PET-OMAD-S+D3(BJ) (machine-learned potential) predicts that Sn2S3Se (space group P2/m) has an energy relative to the P21/m order of 0.393 meV/atom.
PBE+D3(BJ) predicts that BiSbTe₃ (space group #160) (R3m order with 50% unlike pairs) has an energy relative to the P21/m order of 0.419 meV/atom.
PBE+D3 predicts that In2SeS (space group P-1) (remark: doubtful: it includes the strain energy of another functional's geometry) has an energy relative to the P21/m order of -0.891 meV/atom.